Simulation summary

| compound | symmetry | case | functional | remark | result |
|---|---|---|---|---|---|
| Cd3HfRh8 | P3m1 | - | GGA-PBEsol | - | density of states within about 0.4 eV of the Fermi level 0.767 states/eV per atom; shear modulus (Hill average) 57.93 GPa; Young's modulus (Hill average) 158.6 GPa; elastic constant C11 326.0 GPa; elastic constant C12 157.8 GPa; elastic constant C13 128.6 GPa |
| Ti2Co4CuRh | P4/mmm | - | r2SCAN meta-GGA | doubtful | density of states within about 0.4 eV of the Fermi level 0.494 states/eV per atom; spin polarisation near the Fermi level -73.71 %; largest spin moment on one atom 1.787 μB |
| LuCu6N8 | Fm-3m | - | HSE06 hybrid DFT | - | density of states within about 0.4 eV of the Fermi level 0.163 states/eV per atom; spin polarisation near the Fermi level -81.05 %; largest spin moment on one atom 0.464 μB |
| Fe13Ga3 | Amm2 | at 10 GPa | SCAN | - | density of states within about 0.4 eV of the Fermi level 0.530 states/eV per atom; spin polarisation near the Fermi level -30.41 %; largest spin moment on one atom 2.619 μB |
| Yb4SiSe3 | Cmmm | - | SG4 | - | density of states within about 0.4 eV of the Fermi level 0.588 states/eV per atom |
| Ba3Li3CdAu4 | Cm | - | GGA-PBEsol | - | density of states within about 0.4 eV of the Fermi level 0.510 states/eV per atom |
| Cr4Ge2CN | P-3m1 | spins ferromagnetic | r2SCAN+rVV10 | - | density of states within about 0.4 eV of the Fermi level 0.594 states/eV per atom; spin polarisation near the Fermi level 31.52 %; largest spin moment on one atom 2.644 μB |
| ordered Hf0.6Ti0.4SSe | Cm | -2% biaxial strain in the (010) plane | vdW-DF-cx | - | density of states within about 0.4 eV of the Fermi level 0.224 states/eV per atom |
| TiSn3S7Te | P3m1 | +2.4% uniaxial strain along [11-20], other dimensions held | HSE06 hybrid DFT | doubtful: the average over energy may be far from the value at the Fermi level itself, and can even change the other way | density of states within about 0.4 eV of the Fermi level 0.179 states/eV per atom |
| ordered Zr2Al0.5In0.5 | Pm | - | r2SCAN meta-GGA | - | density of states within about 0.4 eV of the Fermi level 0.886 states/eV per atom |
| SrFeN2 | Cmce | - | GGA-PBEsol | - | density of states within about 0.4 eV of the Fermi level 0.630 states/eV per atom |
| AgTe2O5 | C2/c | +0.8% biaxial strain in the (001) plane | rev-vdW-DF2 | - | density of states within about 0.4 eV of the Fermi level 0.253 states/eV per atom; energy relative to the unstrained cell 0.541 meV/atom; mean in-plane stress, positive in tension 0.847 GPa |